Simulation summary

amorphous ternary oxide containing gallium and zinc in a mole ratio of 1 to 2, defect-free, quenched sample 7; r2SCAN ΔSCF (remark: such values missed their lab check; a learned potential made the glass); change in the mean core-level separation E_b(O 1s) − E_b(Ga 2p) compared with the β-Ga2O3 crystal -0.21 eV; shift in the average binding-energy separation (O 1s minus Zn 2p) with respect to crystalline ZnO -0.31 eV